Computed values

compound  space group  theory  result
Hf2FeRh  P4/mmm  r2SCAN  ρλ along the worst axis 14.5 ×10⁻¹⁶ Ω m²; transport spin polarization Pt 52 %
Ca2Au7Ge2  C2/m  r2SCAN  ρλ along the worst axis 28.2 ×10⁻¹⁶ Ω m²
Sc3Pd4Zn  R-3m  r2SCAN  ρλ along the worst axis 10.4 ×10⁻¹⁶ Ω m²
YNi2Ge  P63/mmc  r2SCAN  ρλ along the worst axis 15.8 ×10⁻¹⁶ Ω m²